First-principles data

Q: What does r2SCAN give for PdB3 (space group P4/mmm, No. 123)?
A: The density is 5.75 g cm⁻³, the E_compound − E_competing phases is 364 meV per atom, the atomization energy per atom is 5.41 eV/atom and the electronic density of states at the Fermi level N(EF) is 0.53 per eV per atom.

Q: What does r2SCAN give for the (111) surface of TaMn2Fe6 (space group Cmc21)?
A: The specific surface energy is 2.33 J m-2.